HSE06 ΔSCF on r2SCAN+rVV10 geometries run on hydroxylated β-Ga2O3(010) surface with 5.8 terminal and 5.8 bridging OH groups per nm², Sn atom (in C4H13N2OSn; bonded to 2 N and O, and to 3 O of the surface) of the adsorbed product of the step O-Sn(NMe2)3* + H2O → O-Sn(NMe2)2(OH)* + HNMe2 (earlier: Sn(NMe2)4 binds at O-H and loses NMe2 as HNMe2), coverage 0.73 per nm² (remark: not checked against measurements; the product may have lower forms) finished: core-level shift ΔEB of Sn 3d5/2 referenced to Sn bonded to 4 N in isolated TDMASn molecules = 0.27 eV
PBEsol ΔSCF on r2SCAN+rVV10 geometries run on bare AlN(10-10), Sn atom (in C4H12N2Sn; bonded to 2 N, and to N of the surface) of reacted Sn(NMe2)4 (split into C4H12N2Sn (on Al and N), C2H6N (on Al and N) and C2H6N (on Al)), coverage 0.59 per nm² (remark: not checked against measurements; other products may be lower) finished: core-level shift ΔEB of Sn 3d5/2 referenced to Sn bonded to 4 N in isolated TDMASn molecules = -1.26 eV
PBEsol ΔSCF on r2SCAN+rVV10 geometries run on GaN(10-10) (clean surface), Sn atom (bonded to 4 N, and to N of the surface) of intact adsorbed Sn(NMe2)4, coverage 1.01 per nm² (remark: not checked against measurements) finished: core-level shift ΔEB of Sn 3d5/2 referenced to Sn bonded to 4 N in isolated TDMASn molecules = -0.04 eV
PBEsol ΔSCF on r2SCAN+rVV10 geometries run on TiN(100) (clean surface), Sn atom (bonded to 4 Cl) of intact adsorbed SnCl4, coverage 0.86 per nm² (remark: not checked against measurements) finished: work-function-corrected Sn 3d5/2 binding energy shift vs. Sn with 4 bonded Cl neighbours in SnCl4 vapour (Φ of the adsorbate-free surface added) = -5.08 eV